Within BLYP, a (110)-oriented surface of MoNb₂Ti [F4̄3m, no. 216] (slab thickness = 4.5 Å) is found to have a density of states within about 0.2 eV of the Fermi level of 1.527 states/eV per atom. A (110)-oriented surface of Ag₅Zr₃ [P4/mmm, no. 123] (slab thickness = 4.7 Å) was studied in HSE06 hybrid DFT (remark: doubtful: it includes the strain energy of another functional's geometry), where its surface energy equals 1.23 J/m2. Within GGA-PBEsol, the Ir_{Pt}⁰ defect in PtIr₇ [Fm3̄m, no. 225] (Ir-rich limit, 32-atom supercell) is found to have a formation energy of -0.17 eV. BaAu3Tl3 [Pmmn] was studied in SevenNet-l3i5 (machine-learned potential), where its volume equals 28.2 Å³/atom. TaSn₂Se₆ [R3̄, no. 148] was studied in r²SCAN+D3(BJ), where its density equals 6.365 g/cm³, its mean distance to the nearest neighbour equals 2.626 Å, its lattice constant a equals 6.613 Å, its lattice constant c equals 18.44 Å and its mean distance from Sn to its 6 nearest neighbours equals 2.738 Å. A (101̄0)-oriented surface of GaMg₂ [P6̄2m, no. 189] (slab thickness = 18.7 Å) was studied in PBEsol+D3(BJ), where its work function equals 3.53 eV. Within GGA-PBEsol, a (100)-oriented surface of AgPdSrAs₂ [P4/nmm, no. 129] (slab thickness = 4.4 Å) is found to have a work function of 3.88 eV. Cd substituting for Mg (site 2 of 2) in Mg5Zn3O8 [I4/mmm] (1 in 10) was studied in HISS, where its calculated widest gap near the Fermi level equals 4.252 eV and its calculated gap between filled and empty levels equals 4.252 eV. Within r2SCAN meta-GGA, the Vac_{V}⁰ defect in IrVO₅ [C2/c, no. 15] (28-atom host supercell) is found to have a mean outward shift of the defect site's first shell of neighbours of -0.155 Å and a largest shift of a host atom of 0.756 Å. MgFe3O4 [Pm-3m] was studied in GGA-PBEsol, where its bulk modulus equals 191 GPa. Experimentally, Mg0.25Fe0.75O (alloy, magnesiowüstite, Fm-3m) has a bulk modulus of 151 GPa (single crystal, slightly cation-deficient, contains some Fe3+, hydrostatic compression). Within PET-MAD-S 1.6+D3(BJ) (machine-learned potential), a sheet of Hf3TiS5Se3 [Cm] (2 layers) is found to have a cleavage energy of 0.38 J/m2. Within HSE03, a (101̄0)-oriented surface of NiSn₂F₆ [P3̄, no. 147] (slab thickness = 10.1 Å) is found to have an electron affinity of 2.90 eV. The Co_{Ru} defect in Cu₂RuTa [I4/mmm, no. 139] (site fraction 1/9) was studied in HISS, where its density of states within about 0.4 eV of the Fermi level equals 0.272 states/eV per atom. The Hg_{In} defect in InHf₄MgC₂ [P6̄m2, no. 187] (site fraction 1/4) was studied in HSE06 hybrid DFT, where its density of states within about 0.4 eV of the Fermi level equals 0.383 states/eV per atom. Within GGA-PBEsol, the (010) surface of CaRuGa2 [Pnma] (10.2 Å film) is found to have a work function of 3.91 eV. Within r2SCAN meta-GGA, Ag₄Pd₄CaSr₃ [Pmm2, no. 25] is found to have a bulk modulus of 73 GPa. Within HSE06 hybrid DFT, a (101̄1)-oriented surface of RuV₂ [P3̄m1, no. 164] (slab thickness = 10.7 Å) (remark: doubtful: it includes the strain energy of another functional's geometry) is found to have a surface energy of 3.22 J/m2. InAl₂Zr₆N₃ [Cmcm, no. 63] was studied in GGA-PBEsol, where its volume equals 16.4 Å³/atom. Bi substituting for Si (next to 2 Co, 2 Ni and 1 Si) in Hf2CoNi3Si4 [P-4m2] (6.25% Bi) was studied in GGA-PBEsol (remark: doubtful), where its net spin moment of the cell equals 2.179 μB. The (11-20) surface of Pb4SnSeTe4 [R-3m] (6.7 Å film) was studied in GGA-PBEsol, where its surface energy equals 0.51 J/m2. Within HSE06 hybrid DFT, the Al_{Zn} defect (next to 3 In and 6 La) in InZnLa [P31m, no. 157] (site fraction 1/9) is found to have a density of states within about 0.4 eV of the Fermi level of 0.518 states/eV per atom. Sc2Cu2In [P4/mbm] was studied in MACE-MPA-0 (machine-learned potential), where its volume equals 18.5 Å³/atom. The B_{C} defect in a sheet of LiCN₄H₂O (site fraction 1/4) was studied in r2SCAN meta-GGA, where its electron affinity equals 4.29 eV. InNb₁₅ [Pm3̄m, no. 221] was studied in r²SCAN+D3(BJ)-ATM, where its density of states within about 0.4 eV of the Fermi level equals 1.060 states/eV per atom.